Calculated properties

We ran SevenNet-0 (machine-learned potential) on monoclinic Sc5S2 (C2/c) and found that its lowest optical phonon at the zone centre (negative if imaginary) is 108.1 cm⁻¹.
When orthorhombic Hf6CuZn5 (Immm) is calculated with GGA-PBEsol, the lowest optical phonon at the zone centre (negative if imaginary) is 36.02 cm⁻¹.
We ran EAM (force field) on rhombohedral PtNi6 (R-3m) and found that its lowest optical phonon at the zone centre (negative if imaginary) is 47.36 cm⁻¹.
When tetragonal CrRh4 (I4/m) is calculated with SevenNet-l3i5 (machine-learned potential), the lowest optical phonon at the zone centre (negative if imaginary) is 115.8 cm⁻¹.